- Langmuir–Hinshelwood step cyclo[C(CHCH$_3$)CHCHCHCH](a) + O(a) → cyclo[C(CHCH$_2$)CHCHCHCH](a) + OH(a) over Ru(0001): r²SCAN+rVV10//rev-vdW-DF2 (remark: not checked against measurements) energy change of the surface reaction, each species adsorbed on its own 0.29 eV
- surface reaction CH3CHC(O)CCHC_ads → CH2CHC(O)CCHC_ads + H_ads on single-crystal Mo(110): optB88-vdW//rev-vdW-DF2 (remark: not checked against measurements) energy change of the surface reaction, each species adsorbed on its own -0.44 eV
- scission of surface-bound CH$_2$NC into surface-bound CH$_2$ and CN on Cu(111): rev-vdW-DF2 (remark: not checked against measurements) energy change of the surface reaction, each species adsorbed on its own 0.34 eV
- surface reaction Al(CH$_3$)$_2$* + CuI* ⟶ Al(CH$_3$)$_2$I* + Cu* on the Al-terminated (001) slab of θ-phase CuAl$_2$: r²SCAN+rVV10//rev-vdW-DF2 (remark: this method puts whole depositions too far uphill; the surface itself rearranges) energy change of the surface reaction, each species adsorbed on its own -0.04 eV
- SiHCl$_3$(a) → SiHCl$_2$(a) + Cl(a) on the Si-terminated (10$\bar{1}$2) face of NbSi$_2$: RPBE//rev-vdW-DF2 (remark: not checked against measurements) energy change of the surface reaction, each species adsorbed on its own -0.65 eV
- a-SiO$_2$ slab with 4.1 surface OH per nm², reaction O-H* + Hf(NMe2)4 → O-Hf(NMe2)3* + HNMe2 (Hf(NMe2)4 = tetrakis(dimethylamido)hafnium) at a full inhibitor layer of butyl(dimethylamino)dimethylsilane (bound by SiMe2(nBu)(NMe2) + H* → SiC6H15* + C2H7N; 2.1 per nm²), less one molecule per cell,, lateral cell area: 1.45 nm²: rev-vdW-DF2//r²SCAN+rVV10 (remark: not checked against measurements; one patch of a glass that a learned potential made; the slab has a lower form) reaction energy to the adsorbed products, relative to the separated reactants -1.83 eV, E(separated products) − E(separated reactants) -1.48 eV
- decomposition of adsorbed SiClN(C(CH$_3$)(NCH$_3$))(CH$_3$) to adsorbed SiN(C(CH$_3$)(NCH$_3$))(CH$_3$) and an adsorbed chlorine atom on the silicon-terminated (111) surface of CoSi$_2$: r²SCAN+rVV10//rev-vdW-DF2 (remark: not checked against measurements) energy change of the surface reaction, each species adsorbed on its own -0.22 eV
- SiH$_3$SiHSiH$_3$(a) → SiH$_3$SiH(a) + SiH$_3$(a), NiSi(111), Ni/Si termination: RPBE//rev-vdW-DF2 (remark: not checked against measurements) energy change of the surface reaction, each species adsorbed on its own -0.53 eV
- clean Al(111) slab, etch step Cl2(g) → 2 Cl (each on 1 Al) (Cl2 breaking its Cl-Cl bond), lateral cell area of 1.10 nm²: RPBE//r²SCAN+rVV10 (remark: not checked against measurements) ΔE from the separated reactants to the product -3.86 eV
- Nb(110) with a terrace F coverage of 7.3 nm⁻², etch step *NbF3 + *F → NbF4(g) (the Nb is an adatom, and takes F from the terrace), lateral cell area of 1.23 nm²: r²SCAN+rVV10 (remark: not checked against measurements; the open-shell product is less sure) ΔE$_{rxn}$ (to separated products) 3.35 eV, E$_{des}$ of the gaseous product 3.40 eV, ΔE$_{des}$ of the volatile product from its most stable adsorbed configuration located 3.66 eV
- W(110) (clean surface), reaction HfCp2Cl2 → C10H9Cl2Hf* + H* (by C-H scission; HfCp2Cl2 = dichlorobis(cyclopentadienyl)hafnium) at a full inhibitor layer of (dimethylamino)trimethylsilane (bound by SiMe3(NMe2) → SiC5H14N* + ½ H2; 2.0 per nm²), lateral cell area: 1.48 nm²: r²SCAN+rVV10 (remark: not checked against measurements; the inhibitors move aside, over an unknown barrier) reaction energy to the adsorbed products, relative to the separated reactants -1.37 eV
- otherwise clean 2×1-reconstructed Si(001) with one P atom at the closest like top site that shares no bond with the site, reaction PH2* → PH* + H* (decomposition of an adsorbed fragment; the group's H moves to a surface Si atom that is two bonds from its site, and its P atom bonds to a surface Si atom that is bonded to its site) at the two atoms of one dimer (Si-PH2 and Si-H), 2.36 nm² slab cell: RPBE//r²SCAN+rVV10 (remark: not checked against measurements; a bare dimer is flat rather than buckled in some state; its electronic state is in doubt) reaction energy ΔE 0.18 eV
- Ta(NH$_2$)I* → TaI* + NH$_2$* on the N-terminated ε-TaN(10$\bar{1}$1) surface: rev-vdW-DF2 (remark: this method puts whole depositions too far uphill) energy change of the surface reaction, each species adsorbed on its own -0.05 eV
- reaction Pt(acac)* → Pt* + acac* on Si-terminated PtSi(011) (axes b < a < c), acac: acetylacetonate: RPBE//rev-vdW-DF2 (remark: this method puts whole depositions too far uphill) energy change of the surface reaction, each species adsorbed on its own 0.25 eV
- amorphous Si$_3$N$_4$ surface with 4.3 NH$_2$ nm⁻² and 4.3 NH nm⁻², reaction [C2H3O2]* + MoO2Cl2 → Cl* + [C2H3O2]MoO2Cl at a full inhibitor layer of acetic acid (bound by AcOH + NH2* → C2H3O2* + NH3; 4.3 per nm²), less one molecule per cell,, lateral cell area: 1.16 nm²: r²SCAN+rVV10 (remark: not checked against measurements; its edge-sharing tetrahedra may be unusually reactive; one patch of a glass that a learned potential made; the slab has a lower form) reaction energy to the adsorbed products, relative to the separated reactants -0.04 eV, E(separated products) − E(separated reactants) 0.24 eV
- F-doped silicon oxide (SiOF) with 7 at.% F (amorphous Si$_{36}$F$_8$O$_{68}$ model), reaction Si-O + HCl → Si-Cl + H-O of one molecule with one Si-O bond, at one 1.59 Å bond picked as typical, with the attacked Si bonded to 1 F and 3 O, and the leaving O to 2 Si at an angle of 153° to the bond: r²SCAN+rVV10 (remark: this method missed its lab check on reaction energies; the glass is a bond-switching model; the attacked bond doesn't fully break) reaction energy relative to the gas-phase molecule and the pristine glass (negative = exothermic) 1.08 eV